DFT results

harmonic transition-state theory on optB88-vdW//rev-vdW-DF2 gives CCHCHO* → CHCHC* + O* on Ir(111) (remark: the same calculation in rev-vdW-DF2 missed its lab check on barriers) a log10 of the forward rate constant in s⁻¹ (200 °C) of -3.0, a log10 of the forward rate constant in s⁻¹ (300 °C) of -0.2, a log10 of the forward rate constant in s⁻¹ (400 °C) of 1.7 and a log10 of the backward rate constant in s⁻¹ (300 °C, per site at unit coverages) of 2.7.
harmonic transition-state theory on r2SCAN+rVV10//rev-vdW-DF2 predicts that the reaction Ta(NH2)Cl5* → TaCl5* + NH2* on N-terminated ε-TaN(10-11) (remark: the same calculation in rev-vdW-DF2 missed its lab check on barriers; further bonds break past the saddle) has a log10 of the forward rate constant in s⁻¹ (200 °C) of 8.9, a log10 of the forward rate constant in s⁻¹ (300 °C) of 9.7, a log10 of the forward rate constant in s⁻¹ (400 °C) of 10.4 and a log10 of the backward rate constant in s⁻¹ (300 °C, per site at unit coverages) of -13.2.
ωB97M-V//PBE0-D3(BJ) predicts that the gas-phase reaction Te(hmds)2 → Te(hmds) + hmds (hmds: bis(trimethylsilyl)amido) (remark: not checked against measurements) has a bond dissociation enthalpy at 298 K of 241.5 kJ/mol, a Gibbs energy of reaction at 298 K and 1 bar of 166 kJ/mol, a Gibbs energy of reaction at 500 K and 1 bar of 115 kJ/mol and a Gibbs energy of reaction at 700 K and 1 bar of 64 kJ/mol.
detailed balance with unit sticking on r2SCAN+rVV10//rev-vdW-DF2 gives atomic F adsorbed on Si-terminated C49-TiSi2(021) (axes a < c < b) (remark: the same calculation in rev-vdW-DF2 missed its lab check on binding energies) a log10 of the desorption rate constant in s⁻¹ (200 °C) of -39.5, a log10 of the desorption rate constant in s⁻¹ (300 °C) of -30.1 and a log10 of the desorption rate constant in s⁻¹ (400 °C) of -23.4.
ωB97M-V//r2SCAN+rVV10 gives the reaction [C4H9S]* + Ru(tmm)(CO)3 → [C4H9S]Ru(tmm)(CO)2* + CO (Ru(tmm)(CO)3 = tricarbonyl(trimethylenemethane)ruthenium) at a full inhibitor layer of butanethiol (bound by BuSH + OH* → C4H9S* + H2O; 2.7 per nm²), less one molecule per cell, on amorphous TiO₂ with 4.1×10¹⁴ OH/cm² (1.46 nm² supercell) (remark: not checked against measurements; one patch of a glass that a learned potential made) a reaction energy (from the separated reactants to the adsorbed products) of -0.26 eV and a reaction energy (from the separated reactants to the separated products) of -0.06 eV.
B2GP-PLYP-D3(BJ)//ωB97X-D3(BJ) gives electron-impact cracking of Ru(O)H gas to RuO⁺ + H + 2e⁻ (remark: not checked against measurements; a ground state's spin is unsure) a thermochemical threshold energy at 0 K of 11.12 eV.
ωB97X-D3(BJ) predicts that gaseous Ru(MeCp)H⁻ (doublet, anion of: hydrido(methylcyclopentadienyl)ruthenium) (remark: a ground state's spin is unsure) has a zero-point energy of 3.183 eV.
r2SCAN+SOC gives D019 WIr₃ in P6₃/mmc (r2SCAN lattice parameters and atomic positions) a ballistic conductance per area (across the (0001) plane) of 0.657 ×10¹⁵ S/m², a ballistic conductance per area (across the (10-10) plane) of 0.602 ×10¹⁵ S/m², a ballistic conductance per area (across the (11-20) plane) of 0.597 ×10¹⁵ S/m² and a ballistic conductance per area (across the (10-11) plane) of 0.699 ×10¹⁵ S/m².
r2SCAN+rVV10 predicts that the reaction Si3H8(g) → Si2H5* + SiH3* (dissociative adsorption) at the two atoms of one dimer (bare Ge and bare Ge) on otherwise chlorine-covered germanium (001)-(2×1) surface (2.56 nm² surface cell) (remark: this method missed its lab check on barriers; one fragment hasn't reached its own site; other bonds change too) has a reverse barrier of 0.13 eV.
r2SCAN+rVV10 gives ZnCl2 adsorbed on hydroxylated β-Ga2O3(010), with 5.8 terminal OH and 5.8 bridging OH per nm² (coverage 0.73 per nm², intact) (remark: partly dissociated, with a bond stretched by over 18%) a deformation energy of the surface of 1.63 eV, a deformation energy of the adsorbate of 1.96 eV, an interaction energy of the deformed adsorbate and surface of -5.61 eV, a nonlocal dispersion term of the adsorption energy of -0.33 eV, a zero-point energy change on adsorption of 0.02 eV and a highest harmonic wavenumber of the adsorbate of 367 cm-1.
LAK on r2SCAN geometries predicts that an O atom (bonded to 1 In, 1 Ga and 2 Zn at 1.83 to 2.30 Å) in amorphous In-Ga-Zn oxide (In:Ga:Zn = 1:3:2) (defect-free, quenched sample 5) (remark: such values missed their lab check; a learned potential made the glass) has a quadrupole coupling C_Q of ¹⁷O of -3.09 MHz.
transition-state theory on rev-vdW-DF2//r2SCAN+rVV10 predicts that the reaction [C2H5O]* + Ru(EtCp)2 → EtCp* + [C2H5O]Ru(EtCp) (Ru(EtCp)2 = bis(ethylcyclopentadienyl)ruthenium) at a full inhibitor layer of ethanol (bound by EtOH → C2H5O* + ½ H2; 5.9 per nm²), less one molecule per cell, on clean Mo(110) (10 Pa gas pressure, 1.54 nm² cell) (remark: not checked against measurements; a lower path may exist; from a constrained structure, not a true saddle; the final products' energy is unknown; the reference layer relaxed to a lower form; with estimated vibrations) has a log10 of the net rate per site in s⁻¹, ignoring competing reactions (150 °C) of -45.8, a log10 of the net rate per site in s⁻¹, ignoring competing reactions (250 °C) of -37.4 and a log10 of the net rate per site in s⁻¹, ignoring competing reactions (350 °C) of -31.6.
rev-vdW-DF2 gives the CH₂C(C)CH₂O + O → CH₂C(C)CHO + OH reaction with all species adsorbed on Ru(10-15) (remark: not checked against measurements) a reaction energy (each species adsorbed separately) of 0.10 eV.
r2SCAN+rVV10 gives atomic H adsorbed on fluorinated bixbyite In2O3(111), with 3.4 bridging F per nm² (coverage 0.56 per nm²) (remark: a self-trapped state could be lower; the gap nearly closes, so it's sensitive to the cell and method) a net Bader charge on the adsorbate of 0.58 e, a vacuum level shift on adsorption of -0.44 eV and a magnitude of the adsorbate's Hirshfeld spin moment of 0.00 μB.
r2SCAN on r2SCAN+rVV10 geometries gives an N atom (in C4H12NSi; bonded to 2 C and Si, and to Hf of the surface) of the adsorbed product of the step O-H* + SiMe2(NMe2)2 → O-SiMe2(NMe2)* + HNMe2 on hydroxylated monoclinic HfO2(-111), with 2.3 terminal OH and 2.3 bridging OH per nm² (coverage 0.76 per nm²) (remark: the product may have lower forms) a Bader charge of N (ground state) of -1.48 e, a Bader charge of N (with the core hole, counting its charge) of -1.31 e and an adsorbate's gain of Bader electrons with the core hole (which overstates the charge transfer) of 0.18.
r2SCAN-D4//ωB97X-D3(BJ) predicts that the gas-phase reaction MoCl5 + Si(OCH3)(OSiH3)3 → Mo(OSi(OSiH3)3)Cl4 + CH3Cl (second reactant: a molecular model of a methoxy group; surface modeled: silica) (remark: not checked against measurements) has an activation enthalpy at 298 K (from separated reactants, doublet path) of 130.1 kJ/mol.